Simulation summary

- WMoAgLaO8 [I-4, no. 82]: r2SCAN+rVV10 (remark: doubtful: it includes the strain energy of another functional's geometry) ΔE_mix vs. I-4 LaAgMo2O8 and I-4 LaAgW2O8 -1.221 meV per atom